Q: What does DD-RSH-CAM give for a Pt(i) center in 2H-molybdenum(IV) sulfide (remark: this charge state isn't settled)?
A: The d_min(Pt–S), q = +1 is 2.19 Å.